Computed values

Crystal  System  Method  Remark  Reacting Ru-S distance at the transition state [Å]  Reacting Ru-C distance at the transition state [Å]
(110)-oriented Mo with a (2×1) superstructure of O in threefold hollows (one O per two surface Mo atoms)  reaction [C4H9S]* + Ru(tmm)(CO)3 → [C4H9S]Ru(tmm)(CO)2* + CO (Ru(tmm)(CO)3 = tricarbonyl(trimethylenemethane)ruthenium) at a full inhibitor layer of butanethiol (bound by BuSH → C4H9S* + ½ H2; 5.0 per nm²), less one molecule per cell,, 1.82 nm² supercell  r²SCAN+rVV10  an unconfirmed saddle; the reference layer relaxed to a lower form  3.06  2.69